Crystal	System	Method	Remark	net growth per cycle of molybdenum at a deposition temperature of 300 °C [atoms/nm²]
thermal ALD of Mo on Mo(110) using CpMo(CO)3H followed by N2O	doses: 10 Pa for 2 s then 100 Pa for 10 s, with 5 s purges	a mean-field microkinetic model on optB88-vdW//rev-vdW-DF2 (worse than guessing on published processes)	this model missed its lab check; the model has no sink for the precursor's carbon, so any that stays limits growth; saturation is unsure, as dense layers rebuild the surface; self-limited growth, with solid MoO2 favoured	5.6